Calculated properties

When aqueous In-P scission with OH⁻ as the etching species (In(OH)2(H2O)-PH2 cluster for InP) (reactants plus 3 explicit H2O, etchant conc. 1 M, hydrolysis route) is calculated with PBE0-D3(BJ)/SMD//B3LYP-D4 (remark: this method missed its lab check; the change with temperature is unreliable; the metal has fewer neighbors than in many solids, so may react far more easily than its film; the metal may hold too few waters; ωB97M-V's barriers on metals are below measured ones), the log10 of the Eyring rate constant per bond (s⁻¹) at 80 °C and 1 M etchant is -4.4.
When Ca_Al in ordered In0.125Al0.875N in Cm (chemically ordered alloy, 2a site, 4 N neighbors, mean bond length 1.91 Å) is calculated with DD-RSH-CAM (remark: this method missed its lab check on levels), the full width at half maximum of the emission band at 300 K for electron capture at charge 0 is 0.58 eV.
When CHCHCHCHCO* → CCHCHCHCO* + H* on Co(0001) is calculated with RPBE//rev-vdW-DF2, the reaction barrier measured from the adsorbed reactant is 0.45 eV.
We ran DD-PBE0 on HSE06 geometries on F on C's site in C in Fd-3m (charge -2, spin 1/2, about Cs symmetry, nucleus: C with 4 C at 1.48 to 1.56 Å, 1.48 Å from the atom with the most spin, mean of 2 alike) and found that its isotropic ¹³C hyperfine coupling constant is -20.3 MHz, its dipolar ¹³C hyperfine coupling constant T (A∥ = a_iso + 2T) is 1.00 MHz and its integrated spin magnetization in the atom's Voronoi volume is -0.005 electrons.
When Cl_i in α-Ge (using elemental reference phases for the atomic chemical potentials) is calculated with HSE (remark: an unsure finite-size correction; a lower state may be missing; not checked against measurements), the formation energy for EF in the middle of the band gap is 2.02 eV, the ground-state defect charge for EF − EV = Eg/2 is 1 e and the ΔEf(q = +1) with the Fermi energy at the VBM is 1.64 eV.
When AlH(CH3)2Cl(ads) → AlH(CH3)Cl(ads) + CH3(ads) on Al3Ta(110) with Al termination is calculated with rev-vdW-DF2, the aluminum-carbon distance in the activated complex (bond being broken) is 2.51 Å, the magnitude of the imaginary frequency at the transition state in the rigid-slab approximation is 51 cm-1, the q_ads(TS), net Bader charge is -1.37 e and the ZPE correction to the forward barrier is -0.02 eV.
We ran harmonic transition-state theory on rev-vdW-DF2 on Zn–Cl bond cleavage in adsorbed ZnCl on Mo(110), leaving Zn* and Cl* (remark: this method missed its lab check on barriers) and found that its log10 of the forward rate constant in s⁻¹ at 200 °C is 11.9, its log10 of the forward rate constant in s⁻¹ at 300 °C is 12.0, its log10 of the forward rate constant in s⁻¹ at 400 °C is 12.1 and its log10 of the reverse rate coefficient in s⁻¹ per surface site at 300 °C, for unit coverages of the reacting species is 7.0.
When the reaction [C4H12NSi]* + Mo(NtBu)2(NMe2)2 → NMe2* + [C4H12NSi]Mo(NtBu)2(NMe2)* (Mo(NtBu)2(NMe2)2 = bis(tert-butylimido)bis(dimethylamido)molybdenum) at a full inhibitor layer of bis(dimethylamino)dimethylsilane (bound by SiMe2(NMe2)2 → SiC4H12N* + C2H6N*; 1.3 per nm²) on bare W(110) (1.48 nm² cell, gas at 10 Pa) is calculated with transition-state theory on optB88-vdW//r²SCAN+rVV10 (remark: not checked against measurements; a higher saddle may lie on the way; with estimated vibrations), the log10 of the rate constant from the adsorbed state in s⁻¹ at 250 °C is -23.3.
When the etch step (*Si)(*SiH)2SiH + HF(g) + H2O(g) → (*Si)(*SiH)SiHF + *SiH2 + H2O(g) (HF breaking the Si-Si chain bond, with H2O as the proton's relay) on hydrogen-terminated silicon (110) with one Si-H bond per top-layer atom (simulation box with 1.25 nm² in-plane area) is calculated with transition-state theory on HSE06-D3(BJ)//r²SCAN+rVV10 with a ωB97M-V cluster correction (remark: r2SCAN+rVV10 missed its lab check on barriers; a lower path may exist), the log₁₀[k(25 °C)/s⁻¹] for reaction from the adsorbed complex is -26.8, the log₁₀[k(250 °C)/s⁻¹] for reaction from the adsorbed complex is -10.9 and the log₁₀[k(600 °C)/s⁻¹] for reaction from the adsorbed complex is -2.5.
We ran r²SCAN on Al on W's site paired with one W vacancy in Al5W in P6322 (remark: not checked against measurements; its lowest form is Al vacancy plus 2 × Al on W's site; uses lower magnetic states in which it wasn't relaxed) and found that its binding energy (positive = bound) for Al vacancy and 2 × Al on W's site is 1.23 eV.
We ran r²SCAN+rVV10 on rescaled rev-vdW-DF2 geometries on a substitutional Al atom in the top layer of Rh(110) (remark: the same calculation in rev-vdW-DF2 missed its lab check on pure metals; reference state: run without spin, though it may be magnetic) and found that its E_segr from a like site at 5.2 Å depth to this site (negative if exothermic) is -0.46 eV.
When C3La2Ni5 in P4/mbm (r2SCAN lattice parameters and atomic positions) is calculated with PBEsol + Boltzmann transport with a constant mean free path (remark: not checked against measurements), the transverse Lorentz-force magnetoresistance Δρ/ρ (mean over three axes, B × MFP = 100 T nm) is 4.4 %, the transverse Lorentz-force magnetoresistance Δρ/ρ (mean over three axes, B × MFP = 1000 T nm) is 99 %, the orbital Δρ/ρ (B ∥ I, three-axis average, Bℓ = 100 T nm) is 1.9 % and the orbital Δρ/ρ (B ∥ I, three-axis average, Bℓ = 1000 T nm) is 21 %.
We ran ωB97M-V//ωB97X-D3(BJ) on the gas-phase complex formed between HfI4 and Si(OH)(CH3)(OSiH3)2 before they react to yield Hf(OSi(CH3)(OSiH3)2)I3 and HI (singlet; second reactant: a molecular model of a silanol beside a methyl; surface modeled: a low-k organosilicate) (remark: not checked against measurements) and found that its enthalpy relative to the separated reactants at 298 K is -80.9 kJ mol⁻¹.
When the reaction Si-H* + MoO2Cl2 → Si-Cl* + MoHO2Cl on (0001) face of 4H-SiC with a single hydrogen atom on every outermost silicon (lateral cell area 0.98 nm², under 10 Pa of gas) is calculated with transition-state theory on optB88-vdW//r²SCAN+rVV10 (remark: r2SCAN+rVV10 missed its lab check on sticking probabilities; on the hexagonally stacked one of this polytype's two terraces; with estimated vibrations), the log10 of the net rate per site in s⁻¹ at 150 °C, for this reaction in the absence of competing ones is -16.1, the log10 of the net rate per site in s⁻¹ at 250 °C, for this reaction in the absence of competing ones is -13.1, the log10 of the net rate per site in s⁻¹ at 350 °C, for this reaction in the absence of competing ones is -11.1 and the log10 of the net rate per site in s⁻¹ at 450 °C, for this reaction in the absence of competing ones is -9.6.
We ran ωB97M-V/SMD//B3LYP-D4 on the Si–O bond-breaking reaction of the SiO2 model cluster Si(OSiH3)2(OH)-OSiH3 with AcOH in water (3 extra explicit H2O, [etchant] = 1 M, associative pathway) (remark: this method missed its lab check; the change with temperature is unreliable) and found that its Δ‡G at 80 °C (greatest increase from the reactants or any preceding local minimum) is 92.1 kJ mol⁻¹ and its log10 of the Eyring rate constant per bond (s⁻¹) at 80 °C and 1 M etchant is -0.8.
When migration of hydrogen in the plane of the coincidence interface between Rh(111) and the Ti-terminated (111) face of TiN (near-coincidence 16:13 cell, rotated through 13.9°, TiN layer under -0.4% and -0.4% in-plane strain) is calculated with GGA-PBEsol (remark: the same calculation in r2SCAN missed its lab check; an idealized interface), the energy change on segregation from the lowest-energy site in bulk Rh (negative if energetically favourable) is -0.32 eV.